Calculated properties

| compound | space group | method | remark | effective mass of electrons [m0] |
|---|---|---|---|---|
| C₂O₄Si | C2/c | r2SCAN+rVV10 | doubtful | 3.28 |
| CuGaInNaTe₄ | I4̄ | HSE06 hybrid DFT | - | 0.13 |
| KNaMg2As2 | P4mm | rMGGAC | - | 0.24 |
| Ba₂O₂SeTeZn₂ | P3m1 | DFT (PBEsol) | - | 0.21 |
| CsMgAuS2 | Cmme | r2SCAN+SOC | - | 0.44 |
| Se₅SnZn₄ | Imm2 | DFT-LDA | - | 0.69 |
| Rb2AgBi | Cmcm | DFT-LDA | - | 0.16 |
| GeLaO₅Sc | C2/c | DFT-LDA | - | 0.50 |
| P₄Pt₄Zr₃ | I4̄2m | HISS | - | 0.52 |
| Al4BP5 | R3m | DFT (PBEsol) | doubtful | 0.22 |
| Pb4ZnS5 | I-4m2 | PBEsol+U | - | 0.56 |
| CN₂OS₂ | P2₁2₁2₁ | HSE06+D3(BJ) | - | 2.34 |
| CaMg2WO6 | R3 | r2SCAN meta-GGA | doubtful | 2.73 |
| GaAlN2 | P3m1 | GLLB-SC | - | 0.25 |
| Ba2NiPdO6 | P-3m1 | DFT (PBEsol) | - | 2.53 |
| Li4OBrI | I4mm | TASK | - | 1.07 |
| CdCl₃ISr | R3m | DFT (PBEsol) | - | 0.52 |
| Ca₂MgS₃ | P3̄m1 | r2SCAN meta-GGA | - | 0.45 |
| As₄BeGe₂Zn | I4̄ | DFT (PBEsol) | - | 0.20 |
| ordered Cd₀.₂Zn₀.₈Te | R3m | DFT-LDA | - | 0.08 |
| ordered Sn₀.₂₅Ge₀.₁₂₅Si₀.₆₂₅ | P4̄2m | HISS | doubtful | 0.15 |
| AsBrMgSr | P4/nmm | DFT (PBEsol) | - | 0.27 |
| As₂NaRbZn₂ | P3̄m1 | DFT (PBEsol) | - | 0.04 |
| BaSr2As2 | P-3m1 | DFT (PBEsol) | doubtful: two programs disagree under PBEsol | 0.61 |